Simulation summary

C on O's site next to Ga on Hf's site in HfZrO4 (space group Pc) (polar orthorhombic phase, Hf and Zr in alternate (001) planes, charge 0, spin 1/2, on the O site with 2 Hf and 1 Zr at a mean 2.11 Å, about C1 symmetry, nucleus: O with 1 C at 1.44 Å, 1 Hf at 2.11 Å and 2 Zr at 2.24 to 2.83 Å, 1.44 Å from the atom with the most spin) was studied in r2SCAN on HSE06 geometries (remark: this charge is never the stable one; in a test radical the isotropic part was over 25% off the all-electron value), where its isotropic ¹⁷O hyperfine coupling a equals -17.2 MHz and its axial ¹⁷O hyperfine coupling b (A∥ = a + 2b) equals -11.4 MHz. Within r2SCAN on HSE06 geometries, an O–O defect pair (O_i–O_i) in HfO2 (space group Pca2_1, orthorhombic) (charge +1, spin 1/2, about C1 symmetry, nucleus: O with 3 Hf at 2.06 to 2.18 Å, 3.36 Å from the atom with the most spin) (remark: this charge is never the stable one; the electron may be partly the host's own; in a test radical the isotropic part was over 25% off the all-electron value) is found to have an isotropic ¹⁷O hyperfine coupling a of -4.73 MHz and an axial ¹⁷O hyperfine coupling b (A∥ = a + 2b) of -4.08 MHz. A C–Cu defect pair (C_O–Cu_i) in α-Al2O3 (space group R-3c, rhombohedral) (charge +1, spin 1, about C1 symmetry, nucleus: O with 4 Al at 1.92 to 2.07 Å and 1 Cu at 2.10 Å, 2.8 Å from the atom with the most spin) was studied in PBEsol on HSE06 geometries, where its isotropic ¹⁷O hyperfine coupling a equals -17.9 MHz, its axial ¹⁷O hyperfine coupling b (A∥ = a + 2b) equals -4.81 MHz, its quadrupole coupling eQVzz/h of ¹⁷O equals 1.66 MHz and its net spin on the atom (in its Voronoi cell) equals 0.058 electrons. Within PBEsol on HSE06 geometries, S on O's site next to a vacancy of O in α-quartz SiO2 (space group P3221) (charge -1, spin 1/2, about C1 symmetry, nucleus: O with 2 Si at 1.60 to 1.69 Å, 1.69 Å from the atom with the most spin) (remark: a lower, rearranged state exists) is found to have an isotropic ¹⁷O hyperfine coupling a of -72.5 MHz, an axial ¹⁷O hyperfine coupling b (A∥ = a + 2b) of -13.4 MHz, a quadrupole coupling eQVzz/h of ¹⁷O of -3.81 MHz and a net spin on the atom (in its Voronoi cell) of 0.089 electrons.